{"formula": "TiSi2(001) (Strukturbericht C54, clean surface)", "case": "C atom (bonded to H and 2 C; one of 4 alike) of intact adsorbed RuCp2, surface coverage 0.64 nm⁻²", "xc": "r²SCAN+rVV10", "remark": "the thin slab distorts; the surface is metastable, as it has a lower form; partly dissociated, with a bond stretched by over 18%; a bond of the surface opens", "height above the adsorbate-free surface's top heavy atom [Å]": 2.5}
{"formula": "otherwise unpassivated Si(001)-(2×1)", "case": "reaction AsH* → As* + H* (decomposition of an adsorbed fragment; the group's H moves to a surface Si atom that is two bonds from its site) bridging the two atoms of one dimer (Si and Si), periodic surface cell, 2.36 nm²", "xc": "transition-state theory on HSE06-D3(BJ)//r²SCAN+rVV10", "remark": "r2SCAN+rVV10 missed its lab check on barriers; a spin crossing wasn't calculated; the path was followed in a higher electronic state", "log10 of the rate constant of crossing the barrier in s⁻¹ (400 °C)": 7.1, "log10 of the rate constant of crossing the barrier in s⁻¹ (600 °C)": 8.4, "log10 of the rate constant of crossing the barrier in s⁻¹ (800 °C)": 9.2, "log10 of the rate constant of crossing the barrier in s⁻¹ (1000 °C)": 9.8}
{"formula": "amorphous gallium zinc oxide (2:1 Ga:Zn) with one O replaced by F", "case": "q = +1, F bonded as fluoride to Ga at 1.87 Å, Ga at 2.07 Å and Zn at 2.42 Å", "xc": "r2SCAN", "remark": "a learned potential made the glass", "highest harmonic wavenumber of the defect's atoms, with the host held [cm-1]": 478, "Bader charge of that F [e]": -0.79}
{"formula": "molybdenum disilicide", "sg": "I4/mmm, #139", "case": "vacancy-mediated Co diffusion, substitutional on the Mo site, paired with a Mo vacancy, chemical potentials limited by the elemental phases or spontaneous vacancy formation, competing compounds neglected", "xc": "PBEsol on r²SCAN geometries", "remark": "the same calculation in r2SCAN missed its lab check; may not be converged with the cell's size; an upper bound; a lower path may be missing; diffusion in real samples may be far faster", "activation energy of diffusion with equilibrium vacancies (Mo-rich) [eV]": 9.65, "activation energy of diffusion with equilibrium vacancies (Si-rich) [eV]": 7.84}
{"formula": "amorphous HfO2 at zero adsorbate coverage", "case": "etch step *HfBr + HBr(g) → *HfBr-Br + H (on 1 O) (HBr splitting its H-Br bond; once the site has reacted with 1 HBr), 1.19 nm^2 surface supercell", "xc": "HSE06-D3(BJ)//r²SCAN+rVV10", "remark": "not checked against measurements; a barrierless path may exist; a lower path may exist; one patch of a glass that a learned potential made; the product is barely a minimum", "reverse barrier [eV]": 0.01}
{"formula": "a-SiO2 on a-InGaZnO4", "case": "In atom (bonded to 3 O at 2.03 to 2.18 Å and 1 In at 2.75 Å; 2.9 Å from the defect's centre; 1.1 Å into the amorphous InGaZnO4 from the interface) at an O vacancy with added H (charge +1; 1.3 Å into the amorphous SiO2 from the interface) in a stack", "xc": "r²SCAN ΔSCF on HSE06 geometries", "remark": "atoms' shifts narrowly missed their lab check; one small model of the interface; includes a wider rearrangement of the stack; atoms move off their sites; the passivant doesn't stay bonded at the defect; a lower structure may be missing", "core-level In 3d binding-energy shift (relative to the same atom without the defect) [eV]": -0.22}
{"formula": "a-InZnO (In:Zn = 2:1)", "case": "O atom (neighbours In at 2.09 Å (which has 6 O), In at 2.19 Å (6 O), In at 2.25 Å (5 O); 2.56 Å from the defect) at interstitial H (charge -1; as H on metal; nearest metals In at 1.8 Å, In at 1.9 Å, Zn at 2.6 Å, In at 3.2 Å and Zn at 3.5 Å)", "xc": "r2SCAN", "remark": "not checked against measurements; a learned potential made the glass; usually not the lowest form at this charge; without the cell's charged background, about 0.2 eV higher per unit of positive charge; with the core hole its sign may differ", "initial-state O 1s binding-energy shift (relative to its element's mean in the defect-free film) [eV]": -0.84, "initial-state O 1s binding-energy shift (relative to the same atom without the defect) [eV]": -0.97}
{"formula": "RuSi", "sg": "Pm-3m", "case": "Hf migration by the vacancy mechanism, on Ru's site, paired with a vacancy of Ru", "xc": "optB86b-vdW on r²SCAN geometries", "remark": "not checked against measurements; an upper bound; activation energies built on it missed their lab check", "migration barrier (in all three dimensions) [eV]": 3.30, "top of the highest hop in which the guest moves (above the lowest guest-vacancy pair) [eV]": 2.79}
{"formula": "H diffusion along the coincidence interface of Mo(110) with two sheets of graphene", "case": "16:22 surface unit cell match, twist angle 6.2°, graphene strain -0.1% and -2.6%", "xc": "r²SCAN+rVV10", "remark": "the same calculation in r2SCAN missed its lab check; an idealized interface", "energy of the substitutional H above the most stable state of H there [eV]": 1.14, "energy of the interstitial H above the most stable state of H there [eV]": 0.00}
{"formula": "2H-aluminum nitride", "case": "Hf incorporated on the Al sublattice adjacent to Li incorporated on the Al sublattice, charge 0, spin 1/2, about C1 symmetry, nucleus: Li with 4 N at 1.92 to 2.26 Å, part of the defect, 2.26 Å from the atom with the most spin", "xc": "r²SCAN on HSE06 geometries", "isotropic ⁷Li hyperfine coupling a [MHz]": -6.61, "axial ⁷Li hyperfine coupling b (A∥ = a + 2b) [MHz]": 3.26, "quadrupole coupling eQVzz/h of ⁷Li [MHz]": -0.31, "net spin on the atom (in its Voronoi cell) [electrons]": 0.029}
{"formula": "diamond-cubic germanium", "sg": "Fd-3m, #227", "case": "substitutional Si adjacent to a H interstitial defect, spin-polarized, total moment 0 μB at charge state +1 and 1 μB at charge state 0", "xc": "HISS", "remark": "one charge is never the lowest (negative U); such values missed their lab check", "vertical emission energy if radiative (electron capture at charge +1) [eV]": 0.13, "vertical photoionization energy (electron release from charge 0) [eV]": 0.28, "vertical emission energy if radiative (hole capture at charge 0) [eV]": 0.78, "vertical photoionization energy (hole release from charge +1) [eV]": 0.93}
{"formula": "a-GaZnO (Ga:Zn = 1:2)", "case": "O atom (bonded to 1 Ga and 3 Zn at 1.84 to 2.28 Å), quenched structure 3, no defects", "xc": "LAK on r²SCAN geometries", "remark": "such values missed their lab check; a learned potential made the glass", "quadrupole coupling C_Q of ¹⁷O [MHz]": 2.19}
{"formula": "NbN", "sg": "P-6m2", "case": "O trapped at a vacancy of N, O next to 6 Nb and 2 N, including the vacancy's formation, O taken from H2O with release of H2, removed N referred to the pure element", "xc": "r2SCAN", "remark": "not checked against measurements", "solution energy (without zero-point energy) [eV]": 1.10, "solution energy (with zero-point energy) [eV]": 0.88}
{"formula": "a-InZnO (In:Zn = 1:2)", "case": "O atom (of a hydroxyl; neighbours Zn at 1.96 Å (which has 5 O), Zn at 2.02 Å (4 O), Zn at 2.03 Å (4 O); H at 0.968 Å; 0.97 Å from the defect) at interstitial H (charge +1; as a hydroxyl; nearest metals Zn at 2.5 Å, Zn at 2.6 Å, Zn at 2.6 Å, Zn at 2.7 Å and Zn at 2.9 Å)", "xc": "LAK on r²SCAN geometries", "remark": "such values missed their lab check; a learned potential made the glass", "quadrupole coupling C_Q of ¹⁷O [MHz]": -7.44, "field-gradient asymmetry η": 0.21}
{"formula": "Ti–O bond cleavage in Ti(OH)3-OTi(OH)3 (a cluster model of TiO2) by HF in aqueous solution", "case": "with 3 extra explicit water molecules and 1 M etchant, route where the new group first attaches to the metal", "xc": "ωB97M-V/SMD//B3LYP-D4", "remark": "this method missed its lab check; includes the metal's uptake of water; the metal may hold too few waters; forms with a further bridge, which can be much lower, were left out", "Gibbs energy of the reactant complex relative to the separated reactants (25 °C) [kJ/mol]": -7.7, "Gibbs energy of the first transition state relative to the separated reactants (Ti-F forms and H transfer, 25 °C) [kJ/mol]": 6.5, "Gibbs energy of the intermediate relative to the separated reactants (with the bond whole and a new group other than water on the metal, 25 °C) [kJ/mol]": -42.9, "Gibbs energy of the second transition state relative to the separated reactants (Ti-O breaks, 25 °C) [kJ/mol]": 1.6, "Gibbs energy of the product complex relative to the separated reactants (25 °C) [kJ/mol]": -4.6}
{"formula": "bare Cu(111)", "case": "intact adsorbed LaCp3, coverage 1.14 per nm²", "xc": "r²SCAN on r²SCAN+rVV10 geometries", "remark": "at best metastable, as a reacted form is lower", "work function with the adsorbate [eV]": 4.43}